First-principles data

At the RPBE//rev-vdW-DF2 level, the surface reaction Al(CH3)3I(ads) + MoO2I(ads) → Al(CH3)2I(ads) + MoO2(CH3)I(ads) on Mo(321) (remark: this method puts whole depositions too far uphill) shows a reaction energy (each species adsorbed separately) of -0.94 eV. At the optB88-vdW//rev-vdW-DF2 level, the reaction Al(iPr-amd)(C2H5)* → Al(iPr-amd)* + C2H5* on Al/Ni-terminated NiAl(110) (iPr-amd: N,N'-diisopropylacetamidinate) (remark: the same calculation in rev-vdW-DF2 missed its lab check) shows an activation barrier from the adsorbed reactant of 0.70 eV. At the DD-RSH-CAM level, an interstitial As atom in ferroelectric lithium tantalate shows a distance from the As atom to its nearest neighbour, O (charge +5) of 1.82 Å, a distance from the As atom to its nearest neighbour, O (charge -1) of 1.94 Å and a distance from the As atom to its nearest neighbour, Li (charge -3) of 2.29 Å. At the CCSD(T)//PBE0-D3(BJ) level, the gas-phase reaction SiH2(NHtBu)2 → SiH2(NHtBu) + NHtBu (remark: not checked against measurements) shows a bond dissociation enthalpy at 298 K of 419.7 kJ/mol. At the LDA level, anion-doped polar o-Hf0.5Zr0.5O2 with 9.38% of the anion sites occupied by N and 4.69% of the O sites vacant as charge compensation (zero external stress, one Hf16Zr16O55N6 SQS supercell, one domain, index 1 for the long axis and 3 for the polar axis, pointing along P relative to fluorite) (remark: not checked against measurements; the polar phase is strongly distorted; a more distorted form of the stress-free polar phase is lower) shows a piezoelectric constant d33 of -1.7 pm/V, a piezoelectric constant d31 of 4.0 pm/V, a piezoelectric constant d32 of -2.9 pm/V, a piezoelectric constant d15 of 2.8 pm/V, a piezoelectric constant d24 of 11.7 pm/V and a piezoelectric constant d33,f of a clamped film (along c) of -1.52 pm/V. At the PBEsol level, Mg interstitial migration in rutile germanium dioxide (path: the lowest for long-range travel along one line, charge +2) (remark: not checked against measurements) shows a lowest principal value of the saddle's elastic dipole less the ground state's orientation average (positive if it expands the crystal) of 0.2 eV, a middle principal value of the saddle's elastic dipole less the ground state's orientation average (positive if it expands the crystal) of 2.2 eV and a highest principal value of the saddle's elastic dipole less the ground state's orientation average (positive if it expands the crystal) of 2.2 eV. At the HSE06 (relaxed in HSE06) + transition-state theory with r2SCAN prefactors level, H_O (one H on an O site) in amorphous In-Ga-Zn oxide with In:Ga:Zn = 4:1:1 (average over sites) (remark: a learned potential made the glass; not checked against measurements; in r2SCAN it would probably ionise first at some sites) shows a log10 of the lowest-barrier hop's rate per second (charge +1, H moves among the metals, at 100 °C) of -7.9, a log10 of the lowest-barrier hop's rate per second (charge +1, H moves among the metals, at 250 °C) of -1.8 and a log10 of the lowest-barrier hop's rate per second (charge +1, H moves among the metals, at 400 °C) of 1.6. At the r2SCAN-D4//ωB97X-D3(BJ) level, the loss of Cl⁻ from ZrCl2I on gas-phase electron attachment to leave neutral ZrClI (remark: not checked against measurements) shows a thermochemical threshold energy at 0 K of 1.69 eV.